Simulation summary

* H-terminated Si(110) (apart from the reaction site), band of the Si-H stretch of SiH bonded to three Si (one mode per cell) at the reacting site after the step GeH3* → GeH* + H2(g) (at two bonded surface atoms (Si-GeH3 and Si-H)), 1.3 nm² cell: rev-vdW-DF2 (remark: not checked against measurements; the product may have lower forms) I_IR per cell (E ⊥ surface) 3.6 km/mol
* Ge(111), with one H on each top Ge atom, band of the bend of GeH bonded to three Ge (2 modes per cell) at the reacting site before the step Ge-H* + HfCl4 → Ge-HfCl3* + HCl, 1.2 nm² cell: PBEsol (remark: not checked against measurements) I_IR per cell (E ⊥ surface) 0.0 km/mol